Computed values

polar o-Hf₀.₅Zr₀.₅O₂ co-doped on the cation sublattice with Y (3.12%) and P (3.12%) (stress-free, one quasi-random Hf15Zr15YPO64 cell, single domain, axis 1 the long one and 3 along the polarization as counted from fluorite) was studied in HSE06 hybrid DFT (remark: not checked against measurements), where its piezoelectric constant d33 equals -1.2 pm/V, its piezoelectric constant d31 equals -5.2 pm/V, its piezoelectric constant d32 equals -2.2 pm/V, its piezoelectric constant d15 equals -3.7 pm/V, its piezoelectric constant d24 equals 6.5 pm/V and its piezoelectric constant d33,f of a clamped film (along c) equals -3.33 pm/V.

Within r2SCAN meta-GGA, a substrate-free layer, 0.83 nm thick, parallel to the (101) plane of ZrAl₃ (I4/mmm) (D023 structure, 17 atomic layers, both faces Al-terminated and cut 0.49 Å above the next Al layer, 300 K, current along [1-1-1]) (remark: not checked against measurements) is found to have a ballistic conductance per width (Fermi level shifted by -0.2 eV) of 3.48 G₀/nm, a ballistic conductance per width (Fermi level shifted by -0.1 eV) of 3.35 G₀/nm, a ballistic conductance per width (Fermi level shifted by +0.1 eV) of 3.50 G₀/nm and a ballistic conductance per width (Fermi level shifted by +0.2 eV) of 3.89 G₀/nm.

Within r²SCAN+rVV10, a gain peak (mostly the bend of NH bonded to two Si) in the infrared difference spectrum (after less before, reacting groups only, field normal to the surface, 20 cm-1 line width) of the step O-H* + HfCl4 → O-HfCl3* + HCl on (0001) surface of β-Si₃N₄ bearing 6.0 OH and 6.0 NH per square nanometer (1.5 nm² cell) (remark: such values missed their lab check in r2SCAN+rVV10; the product may have lower forms) is found to have a harmonic wavenumber of 1190 cm-1.

The band of the in-plane vibration of H bonded to three Ru (mixed with the up-and-down vibration of H bonded to three Ru; the higher in wavenumber of 2 such; one mode per cell) at the reacting site after the step BH3 → BH2* + H* on uncovered (0001) face of ruthenium (1.0 nm² cell) was studied in r²SCAN+rVV10 (remark: not checked against measurements; the product may have lower forms), where its infrared intensity (per cell, field normal to the surface) equals 0.1 km/mol.

Within DD-r²SCAN, the N–N complex (NO–NO) in theta-Al₂O₃ (in its lowest form at each charge) (remark: not checked against measurements) is found to have a lowest principal value of the elastic dipole (positive if it expands the crystal) (charge +2, Fermi level at the valence band top) of -1.0 eV, a middle principal value of the elastic dipole (positive if it expands the crystal) (charge +2, Fermi level at the valence band top) of 13.9 eV and a highest principal value of the elastic dipole (positive if it expands the crystal) (charge +2, Fermi level at the valence band top) of 18.5 eV.

Within LAK on r²SCAN geometries, an In atom (bonded to 6 O at 2.15 to 2.28 Å) in amorphous multicomponent oxide with In, Ga and Zn cations in a mole ratio of 3:1:1 (defect-free, quenched sample 5) (remark: such values missed their lab check, which had only other elements; a learned potential made the glass) is found to have a quadrupole coupling C_Q of ¹¹⁵In of -121 MHz.

Within harmonic transition-state theory on rev-vdW-DF2, Cl transfer from adsorbed SiCl₃CH₃ to the Ni/Si-terminated NiSi(010) surface (unit cell with b < a < c) to give SiCl₂CH₃* and Cl* (remark: this method missed its lab check on barriers) is found to have a log10 of the forward rate constant in s⁻¹ (200 °C) of 4.0, a log10 of the forward rate constant in s⁻¹ (300 °C) of 5.4, a log10 of the forward rate constant in s⁻¹ (400 °C) of 6.4, a log10 of the backward rate constant in s⁻¹ (300 °C, per site at unit coverages) of -3.9 and a log10 of the reaction probability per collision from the gas (300 °C) of -7.3.

Within RPBE on rescaled r²SCAN geometries, an extra Cl atom in amorphous Ru72B28 (in one cell, at the highest saddle of the easiest endless path, with nearby atoms B 1.82, Ru 2.24, Ru 2.25, Ru 2.30, Ru 2.51, Ru 2.76, Ru 2.79, Ru 2.87 Å away, without zero-point energy) (remark: not checked against measurements; for H in metallic glasses such barriers are mostly above the measured ones; a learned potential made the glass) is found to have an activation energy of permeation (per atom, from Cl2 gas) of 4.66 eV.

Within r²SCAN+rVV10, the reaction Ti-O + CH3OH → Ti-OCH3 + H-O of one molecule with one Ti-O bond in a-TiO₂ (at one 1.97 Å bond picked as typical, with the attacked Ti bonded to 6 O, and the leaving O to 3 Ti at angles of 102° and 145° to the bond) (remark: this method missed its lab check on reaction energies; a learned potential made the glass; other bonds change too; the search is unsure in glasses with a metal; the attacked bond doesn't fully break) is found to have a reaction energy (from the free gas and the empty glass, negative if favourable) of 2.71 eV.

Sc on Mg's site next to Ti on Mg's site in MgO (Fm-3m) (in its lowest form at each charge) was studied in HSE06 hybrid DFT (remark: the supercell may bias an open shell's anisotropy; not checked against measurements), where its change in formation energy at a hydrostatic volume change of -1.5% (charge +1, Fermi level at the valence band top) equals 116 meV, its change in formation energy at a hydrostatic volume change of +1.5% (charge +1, Fermi level at the valence band top) equals -109 meV, its change in formation energy at -2% biaxial strain in the (001) plane in the most favourable orientation (charge +1, Fermi level at the valence band top) equals 283 meV, its change in formation energy at +2% biaxial strain in the (001) plane in the most favourable orientation (charge +1, Fermi level at the valence band top) equals -162 meV, its change in formation energy at -1% strain under uniaxial stress along [110] in the most favourable orientation (charge +1, Fermi level at the valence band top) equals 60 meV and its change in formation energy at +1% strain under uniaxial stress along [110] in the most favourable orientation (charge +1, Fermi level at the valence band top) equals -20 meV.

Within HSE06 hybrid DFT, a Mn interstitial defect (Mnᵢ) in Te-I (remark: a lower state may be missing; a further charge may be stable; this method missed its lab check) is found to have a highest stable charge of 2 e and a lowest stable charge of 0.00 e.

Within ωB97M-V//ωB97X-D3(BJ), the protonolysis reaction Ti(CH₃)Cl₃(g) + CH₃OH(g) → Ti(CH₃O)Cl₃(g) + CH₄(g) (remark: this method missed its lab check on transition metals' reaction enthalpies) is found to have a reaction enthalpy at 298 K of -169.9 kJ/mol, a Gibbs energy of reaction at 100 °C and 1 bar of -162.3 kJ/mol, a Gibbs energy of reaction at 200 °C and 1 bar of -159.1 kJ/mol, a Gibbs energy of reaction at 300 °C and 1 bar of -155.5 kJ/mol and a Gibbs energy of reaction at 400 °C and 1 bar of -151.6 kJ/mol.